First-principles data

crystal  space group  system  theory  remark  result
Si13C  #44  neutral Si monovacancy (V_{Si}) (site 1 of 7), supercell of 28 atoms, under carbon-rich conditions  HSE06  doubtful: it includes the strain energy of another functional's geometry  formation enthalpy 2.89 eV
InSb-IV  #63  Fe on the In site (Fe_{In}) (site 2 of 2), substitution level 1/12  AM05  -  electronic DOS in a window of about ±0.4 eV centered on the Fermi energy 0.481 states/eV per atom; spin polarization ratio near the Fermi energy -18.95 %; total magnetic moment per cell 2.799 μB; largest on-site spin moment 2.673 μB
NiBiTe  Pmn21  -  MS-B86bl  doubtful: it includes the strain energy of another functional's geometry  E_f -0.18 eV atom⁻¹
Ir12Sn3Ge  #111  -  PET-OMat-S (machine-learned potential)  -  elastic Debye temperature θD 269.1 K
ZrSe2I2  #12  ultrathin sheet, 1-layer slab  PET-MAD-S 1.6+D3(BJ) (machine-learned potential)  -  cleavage energy Ecl 0.25 J/m2
MoPd5  -  (10-10) thin film, t_film ≈ 8 Å, surface ∥ parent {11-20}_hex, Pt replacing the outermost Pd  r2SCAN  -  electronic DOS in a window of about ±0.2 eV centered on the Fermi energy 1.057 states/eV per atom
TaV4Si  Cmmm  -  PET-OMat-S (machine-learned potential)  -  S-wave velocity of the polycrystalline material 2.262 km s⁻¹; elastic Debye temperature θD 314.8 K
WPt2Ni2  #12  (1 1 0) facet, 9.5 Å thick layer  optB88-vdW  -  calculated band-gap energy 0.00 eV
RuCu3Al4  #123  neutral Cu monovacancy (V_{Cu}) (site 2 of 3), calculated in a cell of 32 atoms  PBEsol+DMFT  -  highest long-lived on-site d-electron moment in the paramagnetic (PM) phase 0.095 μB; largest instantaneous d-electron local moment 1.337 μB
InGa5P3Sb3  #1  neutral Sb-on-Ga antisite (Sb_{Ga}) (site 2 of 5), 24-site supercell, all Δμ = 0 relative to the elemental phases  HSE06  doubtful: it includes the strain energy of another functional's geometry  formation enthalpy 2.34 eV
La3ScO  #221  neutral interstitial H (H_{i}), calculated in a cell of 35 atoms  r²SCAN+SOC  -  electronic DOS in a window of about ±0.4 eV centered on the Fermi energy 0.916 states/eV per atom
InAlSbAs  #156  (11-20) facet, 8.6 Å thick layer  HISS  -  electron affinity 3.64 eV